HSE06-D3(BJ)//r2SCAN+rVV10 run on Si0.5Ge0.5(100)-(2×1), with one F on each dimer atom, etch step (*Ge)GeF3 + F(g) → *Ge• + GeF4(g) (F• breaking the last Ge-Ge back bond; once the site has reacted with 2 F2), 1.22 nm² cell (remark: this method missed its lab check on barriers; no saddle was found; one random arrangement of the alloy; other bonds change too; semilocal DFT tends to lower or remove radicals' barriers) finished: effective barrier including desorption, defined as the largest rise from any state to a later state = 0.51 eV
BEEF-vdW on rescaled rev-vdW-DF2 geometries run on outward diffusion of S at the stepped Ru(10-15) surface, 1.0 S atoms/nm², from its most stable site up to 2.15 Å deep to that on the surface (remark: not checked against measurements; a host atom moved far off its site; metastable, as a structure with a displaced host atom lies lower; the saddle leads to a state with a displaced host atom) finished: overall ΔE‡ (no ZPE correction) = 0.63 eV
RPBE//r2SCAN+rVV10 run on bare monoclinic ZrO2(-111), etch step *OH + *OH → *O + H2O(g) (H2O forming from OH and a neighbouring OH; once the site has reacted with 2 HCl), 1.33 nm² cell (remark: not checked against measurements; a better way to the gas may need less; the initial surface may have a lower form) finished: effective barrier including desorption, defined as the largest rise from any state to a later state = 1.89 eV
BEEF-vdW on rescaled rev-vdW-DF2 geometries run on N penetration into stepped Rh(211), adsorbed nitrogen at 9.9 atoms per nm² (7 per cell), only the most loosely bound atom below the surface, moving from its most favorable site at most 2.15 Å deep to the most favorable one between 2.15 and 4.3 Å deep (remark: not checked against measurements; a whole plane shifted sideways, so it may depend on the slab's size) finished: overall ΔE‡ (no ZPE correction) = 1.21 eV
r2SCAN+rVV10 on rescaled rev-vdW-DF2 geometries run on indiffusion of atomic chlorine at the silicon/titanium-terminated Ti5Si3(0001) surface, chlorine coverage 2.1 nm⁻², from the most favorable site on the surface to the most favorable one at most 2.15 Å beneath it (remark: not checked against measurements; the slab may have a lower magnetic state) finished: overall ΔE‡ (no ZPE correction) = 4.24 eV
RPBE//r2SCAN+rVV10 run on non-crystalline InGaZnO4 bearing 6.9 surface OH groups per nm², reaction O-H* + In(NMe2)3 → O-In(NMe2)2* + HNMe2 (first ligand exchange), lateral cell size 1.16 nm² (remark: r2SCAN+rVV10 missed its lab check on barriers; a barrierless path may exist; a higher saddle may lie on the way; a lower path may exist; one patch of a glass that a learned potential made; the path ends above the lowest product, and the step's own rise may be far lower) finished: overall barrier for reaction and desorption, taken as the largest uphill energy difference from any earlier to any later state = 0.48 eV
RPBE on rescaled rev-vdW-DF2 geometries run on indiffusion of atomic nitrogen at the aluminum/nickel-terminated NiAl(110) surface, adsorbed nitrogen at 10.0 atoms per nm² (7 per cell), only the most loosely bound atom below the surface, moving from its most favorable site at most 2.15 Å deep to the most favorable one between 2.15 and 4.3 Å deep (remark: not checked against measurements; the layer reconstructs the surface, and other reconstructions may be lower) finished: overall ΔE‡ (no ZPE correction) = 0.32 eV
ωB97M-V//r2SCAN+rVV10 run on (0001) surface of fluorinated α-Al2O3, 10.2 F atoms/nm², ligand transfer F* + Al(CH3)3 → CH3* + AlF(CH3)2, which hands CH3 to a top Al atom (originally bonded to 2 O and 2 F; already with 2 CH3 in place of as many F), A = 1.37 nm² per surface cell (remark: r2SCAN+rVV10 missed its lab check on barriers; a lower path may exist; other bonds change too; the barrier may be largely the molecule's release from another site; the product has a lower form; the starting surface has a lower form) finished: effective barrier including desorption, defined as the largest rise from any state to a later state = 4.14 eV
HSE06-D3(BJ)//r2SCAN+rVV10 with a CCSD(T) cluster correction run on amorphous SiO2 with an areal fluorine density of 4.1 atoms/nm², etch step (*O)SiF3 + FNO(g) → *ONO + SiF4(g) (FNO breaking the last Si-O back bond; once the site has reacted with 2 HF), at the silicon atom originally bound to fluorine at 1.56, 1.57 and 1.57 Å and to oxygen at 1.60 Å, with the 1.60 Å bond being cleaved, 1.45 nm² slab model (remark: r2SCAN+rVV10 missed its lab check on barriers; a better way to the gas may need less; a lower path may exist; one patch of a glass that a learned potential made; one site of one small amorphous model; the surface is metastable, as it has a lower form) finished: overall reaction barrier, taken as the greatest climb from any state to a later one on the energy profile including desorption = 0.62 eV
RPBE on rescaled rev-vdW-DF2 geometries run on diffusion of subsurface N toward the Mo(100) surface, 1.3 N atoms/nm², from the most stable subsurface site within 2.15 Å of the surface to the most stable surface site (remark: the same calculation in rev-vdW-DF2 missed its lab check; run without spin, though it may be magnetic) finished: overall ΔE‡ (no ZPE correction) = 1.77 eV
RPBE on rescaled rev-vdW-DF2 geometries run on indiffusion of atomic nitrogen at the aluminum/ruthenium-terminated RuAl(110) surface, 1.3 N atoms/nm², from the lowest-energy site within 2.15 Å below the surface to the lowest-energy site at a depth of 2.15–4.3 Å (remark: not checked against measurements) finished: overall ΔE‡ (no ZPE correction) = 1.28 eV
ωB97M-V//r2SCAN+rVV10 run on hydroxylated monoclinic HfO2(-111) surface with terminal and bridging OH densities of 2.3 and 2.3 nm⁻², respectively, reaction O-H* + Mn(EtCp)2 → O-Mn(EtCp)* + EtCpH (first ligand exchange), lateral cell area of 1.31 nm² (remark: r2SCAN+rVV10 missed its lab check on barriers; a lower path may exist) finished: energetic span of the reaction path, desorption included (largest rise from any state to a later one) = 0.82 eV
BEEF-vdW on rescaled rev-vdW-DF2 geometries run on inward diffusion of O at the Al/Co-terminated CoAl(110) surface, the most weakly bound atom of an adsorbed layer of 4.4 O atoms/nm² (3 per cell), with the others left on the surface, from its most stable site on the surface to that up to 2.15 Å deep (remark: not checked against measurements; a lower route may have been missed; the saddle leads to a state with another adatom moved) finished: overall ΔE‡ (no ZPE correction) = 2.32 eV
RPBE//r2SCAN+rVV10 run on Ni(111) + 1.2 Br nm⁻² (terrace), etch step *Ni + *Br → NiBr(g) (the Ni is an adatom, and takes Br from the terrace), A = 0.83 nm² per surface cell (remark: not checked against measurements; the open-shell product is less sure) finished: effective barrier including desorption, defined as the largest rise from any state to a later state = 2.57 eV
RPBE//r2SCAN+rVV10 run on fluorinated bixbyite Y2O3(111), with 3.1 bridging F per nm², etch step *YF + *O + HF(g) + HF(g) → *YF-F + *O-H + HF(g) (HF splitting its H-F bond over YF and O, with a second HF as the proton's relay), at a site with one Y that starts bonded to O at 2.21, O at 2.27, O at 2.30, O at 2.32, O at 2.34 and F at 2.40 Å, 1.94 nm² cell (remark: not checked against measurements; no saddle was found) finished: overall reaction barrier, taken as the greatest climb from any state to a later one on the energy profile including desorption = 0.51 eV
rev-vdW-DF2 run on F diffusing outward at the Ni-terminated δ-phase Ni2Si(100) surface, b < a < c, F adlayer at 9.6 nm⁻² (5/cell), most weakly held adatom, most stable subsurface site (≤ 2.15 Å) to most stable surface site, coadsorbed atoms left on the surface (remark: not checked against measurements; the layer reconstructs the surface, and other reconstructions may be lower; a whole plane shifted sideways, so it may depend on the slab's size; the saddle leads to a state with another adatom moved) finished: overall ΔE‡ (no ZPE correction) = 0.19 eV, ZPE correction to E_a = -0.02 eV, kinetic prefactor (300 °C) = 4.4e+12 s⁻¹
HSE06-D3(BJ)//r2SCAN+rVV10 run on hydroxylated β-Ga2O3(010) with 5.8 terminal and 5.8 bridging OH/nm², reaction O-H* + Ti(OiPr)4 → O-Ti(OiPr)3* + iPrOH (first ligand exchange), lateral cell area of 1.37 nm² (remark: r2SCAN+rVV10 missed its lab check on barriers; the path ends above the lowest product, and the step's own rise may be far lower) finished: energetic span of the reaction path, desorption included (largest rise from any state to a later one) = 1.24 eV
HSE06-D3(BJ)//r2SCAN+rVV10 run on (100) LiF surface, ligand transfer F* + Ga(CH3)3 → CH3* + GaF(CH3)2, which hands CH3 to a top Li atom (originally bonded to 5 F), A = 1.18 nm² per surface cell (remark: r2SCAN+rVV10 missed its lab check on barriers; a higher saddle may lie on the way; no saddle was found; the ligand ends on another atom) finished: effective barrier including desorption, defined as the largest rise from any state to a later state = 3.13 eV
rev-vdW-DF2//r2SCAN+rVV10 run on β-Si3N4(0001) with 6.0 NH2 and 6.0 NH per nm², reaction Hf-N-H* + TaCl5 → Hf-N-TaCl4* + HCl (next cycle's ligand exchange; following N-H* + HfCl4 → N-HfCl3* + HCl and then N-HfCl3* + NH3 → N-HfCl2(NH2)* + HCl and then N-HfCl2(NH2)* + NH3 → N-HfCl(NH2)2* + HCl and then N-HfCl(NH2)2* + NH3 → N-Hf(NH2)3* + HCl; the grafted Hf is bonded to one N and two NH2 of the surface), 1.50 nm² cell (remark: r2SCAN+rVV10 missed its lab check on barriers; a higher saddle may lie on the way; other bonds change too; the path ends above the lowest product, and the step's own rise may be far lower) finished: energetic span of the reaction path, desorption included (largest rise from any state to a later one) = 1.62 eV
RPBE on rescaled rev-vdW-DF2 geometries run on outward diffusion of P at the Si-terminated IrSi(011) surface, axes b < a < c, 1.3 P atoms/nm², from its most stable site up to 2.15 Å deep to that on the surface (remark: not checked against measurements; a host atom moved far off its site; metastable, as a structure with a displaced host atom lies over 1 eV lower; a lower route may have been missed; the saddle leads to a state with a displaced host atom) finished: overall ΔE‡ (no ZPE correction) = 0.15 eV
ωB97M-V//r2SCAN+rVV10 run on adsorbate-free NiO(100), etch step *OH + *OH → *O + H2O(g) (H2O forming from OH and a neighbouring OH; once the site has reacted with 2 HBr), A = 1.38 nm² per surface cell (remark: not checked against measurements; a higher saddle may lie on the way; includes a rearrangement after desorption; no Hubbard U; the initial surface may have a lower form) finished: effective barrier including desorption, defined as the largest rise from any state to a later state = 2.08 eV
rev-vdW-DF2 run on inward diffusion of Si at the Pt(111) surface, 2.1 Si atoms/nm², from its most stable site on the surface to that up to 2.15 Å deep (remark: not checked against measurements; a lower route may have been missed; the saddle leads to a state with a displaced host atom) finished: overall ΔE‡ (no ZPE correction) = 0.93 eV, ZPE correction to E_a = 0 eV, kinetic prefactor (300 °C) = 3.3e+12 s⁻¹
rev-vdW-DF2//r2SCAN+rVV10 run on (01-12) InF3 surface, ligand transfer F* + HCl → Cl* + HF, which hands Cl to a top In atom (originally bonded to 6 F), A = 1.17 nm² per surface cell (remark: r2SCAN+rVV10 missed its lab check on barriers; a more strongly bound state lies off this path) finished: effective barrier including desorption, defined as the largest rise from any state to a later state = 0.62 eV
rev-vdW-DF2//r2SCAN+rVV10 run on (110) ZnF2 surface, ligand transfer F* + SiCl4 → Cl* + SiFCl3, which hands Cl to a top Zn atom (originally bonded to 5 F), A = 1.65 nm² per surface cell (remark: r2SCAN+rVV10 missed its lab check on barriers; a more strongly bound state lies off this path) finished: effective barrier including desorption, defined as the largest rise from any state to a later state = 0.61 eV